{"compound": "BaV3O8 (barium vanadium oxide)", "space_group": "P21/m", "method": "GGA-PBEsol", "formation energy from the elements [eV/atom]": -2.62}